Formula & Symmetry & Case & Method & Formation energy with Fermi level in mid gap [eV] \\
\hline
Cu₂In₂STe₃ & C2 & substitutional Mg on the Cu site, growth conditions most conducive to defect formation & r2SCAN+rVV10 with HSE06 band edges & 0.93 \\
FOY & Pnma & substitutional N on the O site, growth conditions most conducive to defect formation & r2SCAN with HSE06 band edges & 1.47 \\